Calculated properties

## HfZr3C4 in Pm-3m
DFT-LDA results
remark: doubtful: it includes the strain energy of another functional's geometry
ZrC–HfC mixing energy (Fm-3m endmembers as reference): 4.270 meV/atom

## ordered Hf0.5Zr0.5C in P4/mmm, tetragonal
DFT-LDA results
remark: doubtful: it includes the strain energy of another functional's geometry
ZrC–HfC mixing energy (Fm-3m endmembers as reference): 5.587 meV/atom